First-principles data

According to DFT-PBEsol, V_Sr[0] in tetragonal Au3 Bi1 Sr4 (I4/mmm) (32-atom cell, from the pure elements) has an E_form of 1.92 eV.
According to HSEsol, a (112̄0) slab of trigonal Br6 Mg1 Rb1 Sb1 (P312) (10.6 Å film) has a calculated band gap Eg of 3.62 eV.
According to MACE-MPA-0 (machine-learned potential), a (100) slab of tetragonal Bi1 S4 Sr3 (I4/mmm) (9.0 Å film) has a surface formation energy of 0.29 J/m2.
According to r²SCAN+D3(BJ), monoclinic Nb1 S7 Se1 W3 (Cm) has a near-Fermi-level density of states (DOS, window half-width ≈ 0.4 eV) of 0.263 states/eV per atom.
According to DFT-r2SCAN, cubic O12 Sc1 Sr4 Ti3 (Im3̄m) has an a-axis lattice constant of 7.926 angstrom.
According to DFT-PBEsol, NbRu2Fe (Fm-3m) has a near-Fermi-level density of states (DOS, window half-width ≈ 0.4 eV) of 0.747 states/eV per atom, a near-EF spin polarization of -24.32 % and a maximum spin magnetic moment on a single atom of 3.201 μB.
According to DFT-PBEsol, Alᵢ[0] in rhombohedral ordered Ga₀.₄Al₀.₆ (R3̄m) (65-atom cell) (remark: doubtful: a label or description may not fit the structure that was computed) has a displacement d_max of the most displaced host atom of 2.548 angstrom.
According to optB86b-vdW, a (100) slab of tetragonal Fe2 Ni1 W1 (I4̄m2) (7.2 Å film) (remark: doubtful: it includes the strain energy of another functional's geometry) has a surface formation energy of 3.38 J/m2.
At the B3LYP level, monoclinic B1 Ga3 N1 P3 (Cm) shows a calculated band gap Eg of 1.80 eV.
According to DFT-PBEsol, Ni substituting for Ga (site 1 of 2) in Mg3Ga2Si3N8 (P-4) (1 in 4) has an energy of substitution of 3.31 eV.
At the GW (G₀W₀@r²SCAN) level, rhombohedral Li1 Na1 O4 W1 (R3) (remark: doubtful: the k-mesh, or the interpolation on it, may be too coarse) shows a calculated band gap Eg of 7.16 eV.
At the r²SCAN+rVV10 level, a neutral C interstitial in Mn2Fe3Ga3 (Pmmm) (32-atom cell) (remark: doubtful) shows a total spin moment per cell of 51.44 μB.
According to SevenNet-l3i5 (machine-learned potential), Al substituting for Ga in KGaSb4 (Pnma) (1 in 8) has an energy of substitution of 0.01 eV.
At the rVV10 level, V_Sb[0] (site 4 of 4) in trigonal Bi2 Sb4 Te9 (P3m1) (45-atom cell, from the pure elements) shows an E_form of 1.83 eV.
At the GFN1-xTB (tight binding) level, Te_Se (site 2 of 5) in a sheet of ordered W₀.₄Mo₀.₆Se₂ (1 in 20) shows a calculated widest gap in the density of states around EF of 1.554 eV and a calculated electronic gap between occupied and empty levels of 1.554 eV.
According to DFT-PBEsol, the (010) surface of Ca2CrSbO6 (P21/c) (11.0 Å film) has a maximum spin magnetic moment on a single atom of 2.078 μB.